Calculated properties

With ωB97M-V//ωB97X-D3(BJ), we obtain for gaseous ZrCl4(PMe3) (name: tetrachloro(trimethylphosphine)zirconium) a P 3p share of the orbital emptied by vertical ionization of 40 %, a Cl 3p share of the orbital emptied by vertical ionization of 30 %, a C 2p share of the orbital emptied by vertical ionization of 8 %, a P 3s share of the orbital emptied by vertical ionization of 7 %, a H 1s share of the orbital emptied by vertical ionization of 6 % and a Zr 4d share of the orbital emptied by vertical ionization of 5 %.
Calculations on gaseous PMe2(NCO) (name: (isocyanato)dimethylphosphine) with ωB97M-V//ωB97X-D3(BJ) yield a P 3p share of the orbital emptied by vertical ionization of 50 %, a P 3s share of the orbital emptied by vertical ionization of 13 %, a N 2p share of the orbital emptied by vertical ionization of 13 %, a C 2p share of the orbital emptied by vertical ionization of 9 %, a H 1s share of the orbital emptied by vertical ionization of 6 % and a O 2p share of the orbital emptied by vertical ionization of 6 %.
Calculations on gaseous PS (name: phosphorus monosulfide) with ωB97M-V//ωB97X-D3(BJ) yield a P 3p share of the orbital emptied by vertical ionization of 64 %, a S 3p share of the orbital emptied by vertical ionization of 35 % and a root-mean-square radius of the orbital emptied by vertical ionization of 1.7 Å.
With ωB97M-V//ωB97X-D3(BJ), we obtain for gaseous PH(SiH3) (name: hydrido(silyl)phosphorus) a P 3p share of the orbital emptied by vertical ionization of 91 %, a H 1s share of the orbital emptied by vertical ionization of 8 % and a root-mean-square radius of the orbital emptied by vertical ionization of 1.6 Å.
Calculations on gaseous GaH3(PMe3) (name: trihydrido(trimethylphosphine)gallium) with ωB97M-V//ωB97X-D3(BJ) yield a P 3p share of the orbital emptied by vertical ionization of 43 %, a H 1s share of the orbital emptied by vertical ionization of 21 %, a Ga 4p share of the orbital emptied by vertical ionization of 14 %, a C 2p share of the orbital emptied by vertical ionization of 10 %, a P 3s share of the orbital emptied by vertical ionization of 6 % and a root-mean-square radius of the orbital emptied by vertical ionization of 2.0 Å.
With ωB97M-V//ωB97X-D3(BJ), we obtain for gaseous PH2(tBu) (name: (tert-butyl)phosphine) a P 3p share of the orbital emptied by vertical ionization of 68 %, a C 2p share of the orbital emptied by vertical ionization of 13 %, a P 3s share of the orbital emptied by vertical ionization of 10 %, a H 1s share of the orbital emptied by vertical ionization of 7 % and a root-mean-square radius of the orbital emptied by vertical ionization of 1.7 Å.
Calculations on gaseous PFCl (name: chlorofluorophosphorus) with ωB97M-V//ωB97X-D3(BJ) yield a P 3p share of the orbital emptied by vertical ionization of 76 %, a Cl 3p share of the orbital emptied by vertical ionization of 14 %, a F 2p share of the orbital emptied by vertical ionization of 8 % and a root-mean-square radius of the orbital emptied by vertical ionization of 1.6 Å.
Calculations on gaseous HfF4(PH3) (name: tetrafluoro(phosphine)hafnium) with ωB97M-V//ωB97X-D3(BJ) yield a P 3p share of the orbital emptied by vertical ionization of 58 %, a F 2p share of the orbital emptied by vertical ionization of 21 %, a P 3s share of the orbital emptied by vertical ionization of 9 %, a H 1s share of the orbital emptied by vertical ionization of 7 % and a root-mean-square radius of the orbital emptied by vertical ionization of 1.9 Å.
Calculations on gaseous SnF4(PMe3) (name: tetrafluoro(trimethylphosphine)tin) with ωB97M-V//ωB97X-D3(BJ) yield a P 3p share of the orbital emptied by vertical ionization of 40 %, a F 2p share of the orbital emptied by vertical ionization of 28 %, a C 2p share of the orbital emptied by vertical ionization of 9 %, a H 1s share of the orbital emptied by vertical ionization of 8 %, a P 3s share of the orbital emptied by vertical ionization of 4 % and a root-mean-square radius of the orbital emptied by vertical ionization of 2.0 Å.
Calculations on gaseous P(vinyl)2 (name: divinylphosphorus) with ωB97M-V//ωB97X-D3(BJ) yield a P 3p share of the orbital emptied by vertical ionization of 60 %, a C 2p share of the orbital emptied by vertical ionization of 40 % and a root-mean-square radius of the orbital emptied by vertical ionization of 2.2 Å.